Computed values

w-AlN, As_Al center, charge -3, spin 1/2, about C1 symmetry, nucleus: Al with 4 N at 1.84 to 1.92 Å, 2.73 Å from the atom with the most spin by r2SCAN on HSE06 geometries (remark: this charge is never the stable one) => quadrupole coupling eQVzz/h of ²⁷Al -5.60 MHz, net spin on the atom (in its Voronoi cell) 0.024 electrons
alpha-Al₂O₃, Vac_Al-Hᵢ associate, charge -1, spin 1/2, about C1 symmetry, nucleus: Al with 6 O at 1.82 to 1.98 Å, 1.93 Å from the atom with the most spin by HSE => quadrupole coupling eQVzz/h of ²⁷Al 3.15 MHz, field-gradient asymmetry η 0.64, net spin on the atom (in its Voronoi cell) -0.006 electrons, net s spin on the atom (in its PAW sphere) -0.003 electrons, net p spin on the atom (in its PAW sphere) -0.004 electrons, net d spin on the atom (in its PAW sphere) -0.001 electrons